Computed values

r²SCAN ΔSCF on r²SCAN+rVV10 geometries predicts that a C atom (bonded to H and 2 C, and to Ru of the surface; one of 4 alike) of intact adsorbed (benzene)(1,3-cyclohexadiene)ruthenium on adsorbate-free Ru(0001) (coverage 0.99 per nm²) (remark: its lab check passed, but had no case like this; partly dissociated, with a bond stretched by over 18%) has a core-level C 1s binding energy (from the Fermi level, calibrated to one measured line) of 283.92 eV.
BEEF-vdW on rescaled rev-vdW-DF2 geometries predicts that hydrogen ingress at the Si/Ti-terminated (210) face of TiSi (axes b < c < a, 1.0 H atoms/nm², from its most stable site up to 2.15 Å deep to that 2.15 to 4.3 Å deep) (remark: not checked against measurements) has an overall barrier (without zero-point energy) of 0.88 eV.
hybrid DFT (HSE06) gives Os on Ga's site in zinc-blende GaP [F-43m] (charge 0, spin 1/2, about C3v symmetry, nucleus: P with 4 Ga at 2.36 Å, 5.88 Å from the atom with the most spin, mean of 3 alike) a net spin on the atom (in its Voronoi cell) of 0.011 electrons, a net s spin on the atom (in its PAW sphere) of 0.002 electrons and a net p spin on the atom (in its PAW sphere) of 0.005 electrons.
RPBE on r²SCAN geometries predicts that germanium diffusion by exchange with a vacancy in rhodium silicide (RhSi) [Pnma] (on Si's site, paired with a vacancy of Si, axes b < a < c) (remark: not checked against measurements; activation energies built on it missed their lab check) has a migration barrier (along [010]) of 0.99 eV, a upper bound on the migration barrier (in all three dimensions) of 1.91 eV and a top of the highest hop in which the guest moves (above the lowest guest-vacancy pair) of 0.95 eV.
hybrid DFT (HSE06) gives a fluorine atom occupying an oxygen lattice site next to an oxygen vacancy defect in α-alumina (net spin 0 μB at charge +3 and 1 μB at charge +2, in a metastable form at charge +3) (remark: the pair isn't bound at some charges) a mass-weighted displacement ΔQ between the charge states (+3/+2) of 1.89 amu^½ Å and a largest displacement of an atom between the charge states (+3/+2) of 0.20 Å.
r²SCAN+rVV10 gives the reaction N-H* + SiMe2Cl2 → N-SiMe2Cl* + HCl (first ligand exchange) on β-Si₃N₄(0001) terminated with 6.0 NH₂ and 6.0 NH groups per nm² (1.50 nm² cell) a highest occupied level of the slab (before the step, relative to vacuum) of -4.24 eV and a lowest unoccupied level of the slab (before the step, relative to vacuum) of -0.54 eV.
hybrid DFT (HSE06) gives a zirconium atom occupying an aluminum lattice site next to a nitrogen vacancy defect in aluminum nitride (AlN) (charge +1, spin 1/2, about Cs symmetry, nucleus: N with 4 Al at 1.90 to 1.96 Å and 1 Zr at 2.79 Å, 2.79 Å from the atom with the most spin) a net p spin on the atom (in its PAW sphere) of 0.026 electrons.
hybrid DFT (HSE06) gives tin in an interstitial position in c-boron nitride (in the lowest form on its migration path) (remark: a rival form or path lies close; not checked against measurements) a lowest principal value of the elastic dipole (positive if it expands the crystal) (charge +2, Fermi level at the valence band top) of 52.5 eV, a middle principal value of the elastic dipole (positive if it expands the crystal) (charge +2, Fermi level at the valence band top) of 58.5 eV and a highest principal value of the elastic dipole (positive if it expands the crystal) (charge +2, Fermi level at the valence band top) of 88.8 eV.
RPBE//rev-vdW-DF2 gives Al(CH₃)Cl₂ adsorbed on the Al/Cu-terminated (001) surface of η2-CuAl, indexed with b < c < a (remark: the same calculation in rev-vdW-DF2 missed its lab check) an adsorption energy (negative if bound) of -1.25 eV and a formation energy (against Al(s), CH4(g), HCl(g) and H2(g)) of -2.68 eV.
PBEsol on HSE06 geometries gives an O vacancy (charge 0; 3.5 Å into the monoclinic HfO2 from the interface; nearest its centre are Hf at 2.0 Å, Hf at 2.0 Å and Hf at 2.1 Å) in a stack of monoclinic HfO₂(001) film on an amorphous SiO₂ substrate (remark: atoms' shifts narrowly missed their lab check; one small model of the interface) an initial-state O 1s binding-energy shift caused by the defect (one atom 2.7 Å from the defect's centre, the highest in value of 3 sorts there) of 0.13 eV, an initial-state O 1s binding-energy shift caused by the defect (one atom 2.8 Å from the defect's centre) of 0.09 eV, an initial-state O 1s binding-energy shift caused by the defect (mean over 2 atoms 2.9 Å from the defect's centre) of 0.04 eV, an initial-state O 1s binding-energy shift caused by the defect (one atom 3.0 Å from the defect's centre) of -0.02 eV, an initial-state O 1s binding-energy shift caused by the defect (one atom 3.3 Å from the defect's centre) of 0.00 eV and an initial-state Hf 4f binding-energy shift caused by the defect (one atom 3.5 Å from the defect's centre) of 0.02 eV.
LAK on r²SCAN geometries predicts that a Ga atom (bonded to 4 O; 2.90 Å from the defect) at interstitial H (charge -1; as H on metal; nearest metals Ga at 1.6 Å, Zn at 2.1 Å, Zn at 2.8 Å, Ga at 2.9 Å and Zn at 3.5 Å) in amorphous Ga-Zn-O with Ga:Zn = 2:1 (remark: such values missed their lab check; a learned potential made the glass; usually not the lowest form at this charge; includes a lasting rearrangement of the glass; the sign means little, as η is near 1) has a quadrupole coupling C_Q of ⁷¹Ga of -19.9 MHz.
DFT (r2SCAN) gives cadmium telluride (CdTe) [F4̄3m] (in tension along [210], other stresses relaxed) a lowest phonon frequency (over a small supercell's wavevectors without the translations, negative if imaginary, at 20% tensile strain) of 0.78 THz.
r²SCAN+rVV10 predicts that one Pb atom on defect-free freestanding single-layer 1H-MoSe₂ (where it lands) (remark: this method missed its lab check) has a distance from the sheet's mid-plane of 4.39 Å.
LAK on r²SCAN geometries gives an O atom (bonded to 3 In and 1 Ga; 2.60 Å from the defect) at interstitial H (charge -1; as H on metal; nearest metals In at 1.8 Å, In at 1.9 Å, In at 2.7 Å, In at 3.0 Å and Zn at 3.2 Å) in amorphous In-Ga-Zn-O (In:Ga:Zn = 3:2:1) (remark: such values missed their lab check; a learned potential made the glass; usually not the lowest form at this charge) a quadrupole coupling C_Q of ¹⁷O of 4.27 MHz.
r²SCAN ΔSCF on r²SCAN+rVV10 geometries predicts that a surface Mo atom (bonded to 10 Mo, and to 2 O of the adsorbate; 0.2 Å above the adsorbate-free surface's top heavy atom) beside intact adsorbed Ru(acac)3 on adsorbate-free Mo(110) (coverage 0.65 per nm²) (remark: its lab check passed, but had no case like this; partly dissociated, with a bond stretched by over 18%; at best metastable, as a reacted form is lower) has a core-level Mo 3d5/2 binding energy (from the Fermi level, calibrated to one measured line) of 228.02 eV, a core-level Mo 3d5/2 binding-energy shift (relative to the substrate's own line) of 0.12 eV, an initial-state part of the Mo 3d5/2 shift (relative to the substrate's own line) of 0.34 eV and a final-state (screening) part of the Mo 3d5/2 shift (relative to the substrate's own line) of -0.22 eV.
binary-encounter-Bethe (BEB) theory on G0W0 levels//ωB97X-D3(BJ) predicts that gaseous AlMeBr2 (name: dibromo(methyl)aluminium) (remark: this method missed its lab check) has a peak total electron-impact ionization cross section of 14.5 Å².
LAK on r²SCAN geometries predicts that a Zn atom (bonded to 4 O; 3.23 Å from the defect) at an O vacancy holding one H (charge -1; as H on metal; the missing O was bonded to 1 In and 2 Zn; nearest metals Zn at 1.2 Å, In at 1.8 Å, Zn at 2.0 Å, Zn at 3.2 Å and Zn at 3.3 Å) in amorphous In-Ga-Zn-O (In:Ga:Zn = 2:1:3) (remark: such values missed their lab check; a learned potential made the glass; it may ionize in a larger cell; metals trap two of the electrons, and in HSE06 such forms are almost never as stable as charge +1; the sign means little, as η is near 1) has a quadrupole coupling C_Q of ⁶⁷Zn of 10.9 MHz.
PBEsol ΔSCF on r²SCAN+rVV10 geometries gives a C atom (in CH3; bonded to 3 H, and to Ga of the surface) of reacted AlMe2(OiPr) (split into C4H10AlO (on Ga and N) and CH3 (on Ga)) on bare GaN(101̄0) surface (coverage 1.01 per nm²) (remark: not checked against measurements; other products may be lower) a core-level C 1s binding-energy shift (relative to C bonded to 3 H and Al in gaseous AlMe2(OiPr)) of -1.29 eV.
r²SCAN+rVV10 gives In₂SSe₂ monolayer, α-In₂Se₃ structure, sulfur-indium-selenium-indium-selenium from the bottom (the polar form is the one with its fourfold metal below, uniform polarization reversal at fixed lattice, starting with the fourfold metal below and sixfold above, s is the path length over all atoms) (remark: not checked against measurements) a height of the middle anion above the metals' mean at s = 4.97 Å of -0.40 Å.
r²SCAN+rVV10//rev-vdW-DF2 gives the reaction H2O* → OH* + H* on Ir(211) precovered with 1.6 (MeCp) per nm² (1.82 nm² cell) (remark: not checked against measurements) a reaction energy (each species adsorbed separately) of -0.87 eV.
LDA on r²SCAN+rVV10 geometries predicts that N on the O sublattice at the 180° domain boundary on (010) in polar orthorhombic HfO₂ (Pca2_1, No. 29) (with the tetragonal pattern kept and the polar layers in register, at +1% biaxial strain across the polar axis, charge -1, defect at (0.25, 0.75, 0.25) of the non-polar parent's cell, 3-fold O site, one defect per 53 Å² of wall, wall moving with oxygen staying in its cation tetrahedron) (remark: not checked against measurements; uncorrected for its images' field, which can attract the wall) has a highest overall climb for the wall to pass the defect (easier direction) of 0.351 eV and a highest overall climb for the wall to pass the defect (harder direction) of 0.353 eV.
rev-vdW-DF2 + harmonic transition-state theory gives inward diffusion of N at the Si/Ti-terminated C54-TiSi₂(131) surface (axes a < b < c, the most weakly bound atom of an adsorbed layer of 5.4 N atoms/nm² (4 per cell), with the others left on the surface, from its most stable site on the surface to that up to 2.15 Å deep) (remark: not checked against measurements; a lower route may have been missed) a log10 of the rate constant in s⁻¹ (200 °C) of 2.6, a log10 of the rate constant in s⁻¹ (300 °C) of 4.4 and a log10 of the rate constant in s⁻¹ (400 °C) of 5.7.
G0W0@ωB97X-D3(BJ)//ωB97X-D3(BJ) gives gaseous TaCl4(OSiMe3) (name: tetrachloro(trimethylsiloxo)tantalum) (remark: not checked against measurements) a binding energy of occupied level 19 (counted from the highest, with levels of like energy grouped) of 22.7 eV, a binding energy of occupied level 20 (counted from the highest, with levels of like energy grouped) of 23.6 eV, a binding energy of occupied level 21 (counted from the highest, with levels of like energy grouped) of 24.4 eV, a binding energy of occupied level 22 (counted from the highest, with levels of like energy grouped) of 25.2 eV and a binding energy of occupied level 23 (counted from the highest, with levels of like energy grouped) of 30.5 eV.
transition-state theory on RPBE with PBEsol's prefactor predicts that a Co adatom on Ti(0001) (remark: the same calculation in r2SCAN+rVV10 missed its lab check on barriers; the adatom is metastable, as it's lower once it enters or rearranges the surface; functionals disagree on its spin; the prefactor is assumed, and may be tenfold off) has a rate per path of exchange with a surface atom (25 °C) of 8.8e-11 s⁻¹, a rate per path of exchange with a surface atom (100 °C) of 3e-06 s⁻¹, a rate per path of exchange with a surface atom (250 °C) of 0.43 s⁻¹ and a rate per path of exchange with a surface atom (400 °C) of 310 s⁻¹.
binary-encounter-Bethe (BEB) theory on G0W0 levels//ωB97X-D3(BJ) predicts that gaseous TiOBr (name: bromooxotitanium) (remark: not checked against measurements) has a total electron-impact ionization cross section at 70 eV of 10.0 Å², a total electron-impact ionization cross section at 100 eV of 9.72 Å², a total electron-impact ionization cross section at 200 eV of 7.75 Å², a total electron-impact ionization cross section at 500 eV of 4.60 Å² and a total electron-impact ionization cross section at 1000 eV of 2.80 Å².
CCSD(T)//ωB97X-D3(BJ) gives the exchange reaction SiCl₃CH₂CH₃(g) + Zn(C₂H₅)₂(g) → SiCl₂(CH₂CH₃)₂(g) + Zn(C₂H₅)Cl(g) (remark: not checked against measurements) a reaction enthalpy at 298 K of -82.5 kJ/mol.
r²SCAN ΔSCF gives an In atom (with a share of the trapped electrons; neighbours O at 2.10, 2.10 and 2.19 Å; nearest metal In at 3.02 Å; 1.81 Å from the defect) at an O vacancy (charge 0; the missing O was bonded to 2 In and 2 Zn; nearest metals In at 1.8 Å, In at 1.9 Å, Zn at 2.0 Å, Zn at 2.6 Å and Ga at 3.7 Å) in amorphous In-Ga-Zn-O (In:Ga:Zn = 5:1:6) (remark: not checked against measurements; a learned potential made the glass) a core-level In 3d binding-energy shift (relative to its element's mean in the defect-free film) of -0.76 eV.
LAK on r²SCAN geometries gives a Ga atom (bonded to 4 O; 3.25 Å from the defect) at an O vacancy with one H 2.2 Å away (charge -1; as H on metal; the missing O was bonded to 2 In and 1 Zn; the metals nearest to the vacant site are In at 1.6 Å, Zn at 1.7 Å, In at 2.4 Å, Ga at 3.3 Å and In at 3.5 Å) in amorphous In-Ga-Zn-O (In:Ga:Zn = 3:1:1) (remark: such values missed their lab check; a learned potential made the glass; it may ionize in a larger cell; metals trap two of the electrons, and in HSE06 such forms are almost never as stable as charge +1; the sign means little, as η is near 1) a quadrupole coupling C_Q of ⁷¹Ga of 22.1 MHz.
DFT (r2SCAN) gives an O atom (neighbours Ga at 1.85 Å (which has 4 O), Ga at 1.89 Å (4 O), Ga at 2.05 Å (5 O); 2.8 Å from the defect) at an O vacancy (charge +2; the missing O was bonded to 1 In and 2 Ga; nearest metals In at 2.1 Å, Ga at 2.2 Å, Ga at 2.4 Å, Ga at 3.0 Å and Ga at 3.7 Å) in amorphous In-Ga-O with In:Ga = 1:2 (remark: such values missed their lab check; a learned potential made the glass; includes a lasting rearrangement of the glass) a quadrupole coupling C_Q of ¹⁷O of -6.39 MHz and a field-gradient asymmetry η of 0.80.
TASK predicts that an As vacancy near the interface of Al2O3 on As-terminated GaAs(001) (3.6 Å into the GaAs from interface 1, the upper As-terminated (001) face of GaAs against Al2O3, at a site bonded to 4 Ga) (remark: one site in one model; the defect moves or rebonds away from this site; not converged with the cell's size; the same calculation in HSE06 missed its lab check) has an effective correlation energy U (charge -1) of 0.43 eV and an effective correlation energy U (charge -2) of 0.11 eV.
r²SCAN+rVV10 gives the Bi_n cluster (n = 4) on a clean wurtzite ZnO(101̄0) slab (lowest form found, unreacted with the surface) (remark: this method missed its lab check) a binding energy per atom against isolated adatoms (positive if bound) of 0.90 eV, an energy to detach one atom as an isolated adatom of 1.36 eV, a binding energy per atom against free atoms (positive if bound) of 2.47 eV and an energy to split into adsorbed clusters of 2 and 2 atoms of 1.03 eV.
DFT (r2SCAN) predicts that a magnesium atom occupying an indium lattice site next to a silicon atom occupying an indium lattice site in indium phosphide (InP) (charge 0) (remark: such values missed their lab check, which had only other elements; one k-point can split like atoms by about 0.3 eV) has an initial-state P 2p binding-energy shift from the perfect crystal (one atom 1.3 Å from the defect's centre) of 0.02 eV, an initial-state P 2p binding-energy shift from the perfect crystal (mean over 2 atoms 3.1 Å from the defect's centre) of 0.42 eV, an initial-state P 2p binding-energy shift from the perfect crystal (mean over 2 atoms 3.3 Å from the defect's centre) of -0.49 eV, an initial-state In 3d binding-energy shift from the perfect crystal (mean over 4 atoms 3.5 Å from the defect's centre) of 0.09 eV, an initial-state P 2p binding-energy shift from the perfect crystal (one atom 4.2 Å from the defect's centre) of 0.46 eV and an initial-state P 2p binding-energy shift from the perfect crystal (one atom 4.4 Å from the defect's centre) of -0.48 eV.